DFT results

r²SCAN gives Fe3Ni [I4/mmm] a wavelength of the dip in reflectivity of 390 nm and a dip reflectivity R_dip of 50 %. r²SCAN gives Ca2MgRh4Sb3 [No. 115] a density of states at the Fermi level of 0.57 per eV per atom. r²SCAN predicts that Ba5Sr4Mg [No. 123] has a formation energy from the elements of -0.02 eV/atom. r²SCAN predicts that Ti2Ta2C3 [C2/m] has a real part of the dielectric constant at a wavelength of 633 nm of 2.9 and an imaginary permittivity ε″ at 633 nm of 18. r2SCAN+rVV10 predicts that In3Te3I [Pnma] has a formation energy from the elements of -0.49 eV/atom. r²SCAN predicts that Sr2Zn3(PO4)2(TeO3)2 [P21/c] has a Zn 3d electron count per atom (filled states) of 9.9, a centre of gravity of the occupied Zn 3d states with respect to the top of the valence band of -4.04 eV, a P 3p electron count per atom (filled states) of 1.0, a centre of gravity of the occupied P 3p states with respect to the top of the valence band of -5.01 eV, a Te 5s electron count per atom (filled states) of 1.4 and a centre of gravity of the occupied Te 5s states with respect to the top of the valence band of -7.81 eV. HSE predicts that RaMnP2O7 [No. 2] has a computed energy band gap of 5.37 eV. r2SCAN+rVV10 gives C17H9ClN2O2 [P-1] a N 2p electron count per atom (filled states) of 3.6, a centre of gravity of the occupied N 2p states with respect to the top of the valence band of -4.51 eV, a Cl 3p electron count per atom (filled states) of 5.1 and a centre of gravity of the occupied Cl 3p states with respect to the top of the valence band of -3.11 eV. r2SCAN+U gives HgNiO2 [R-3m] a formation energy from the elements of -0.84 eV/atom. HSE predicts that Zr2ON2 [No. 1] has a computed minimum direct band gap of 2.91 eV and a computed Eg (with SOC) of 2.80 eV. r²SCAN gives TmRhSn [No. 189] an imaginary dielectric function ε2 (interband only) at 0.5 eV of 44, an imaginary dielectric function ε2 (interband only) at 0.75 eV of 27, an imaginary dielectric function ε2 (interband only) at 1 eV of 16, an imaginary dielectric function ε2 (interband only) at 1.25 eV of 15, an imaginary dielectric function ε2 (interband only) at 1.5 eV of 18 and an imaginary dielectric function ε2 (interband only) at 2 eV of 14. r2SCAN+rVV10 gives Fr2PuTe3 [C2/m] a net magnetization of 0.00 μ_B/atom. r2SCAN+rVV10 gives Tl3Y3NpS8 [No. 166] an atomic volume of 27.4 Å^3/atom. r²SCAN predicts that ordered Hf0.5Zr0.5B2 [No. 71] has a formation energy from the elements of -1.06 eV/atom. r²SCAN predicts that Th2CP [No. 166] has a shortest Th–C bond length of 2.71 Å and a shortest Th–P bond length of 2.93 Å. r²SCAN gives NaSeO2Cl [No. 11] a shortest Se–O bond length of 1.63 Å, a shortest Na–O bond length of 2.44 Å and a shortest Na–Cl bond length of 2.70 Å.